Crystal; Space group; System; Functional; Remark; Result
NaMg₂Bi₂; No. 12; wavelength: 633, thickness: 10; r²SCAN+rVV10, for the best-conducting or the mean polarisation; -; "E_pl of the lowest plasmon mode (best-conducting or average polarization) 2.45 eV; threshold energy for interband transitions to give ε″ = 1 (most conductive or averaged polarisation) 2.19 eV"
NiAs-type TiSe; No. 194; -; r²SCAN+D4, for the best-conducting or the mean polarisation; above a zero of ε1 at 0.51 eV that is too damped to count; E_pl of the lowest plasmon mode (best-conducting or average polarization) 20.19 eV
LiCu₂GaS₄; No. 82; -; r²SCAN, for the best-conducting or the mean polarisation; -; E_pl of the lowest plasmon mode (best-conducting or average polarization) 1.93 eV
ScTa₃C₄; No. 221; -; r²SCAN, for the best-conducting or the mean polarisation; above a zero of ε1 at 1.89 eV that is too damped to count; E_pl of the lowest plasmon mode (best-conducting or average polarization) 22.83 eV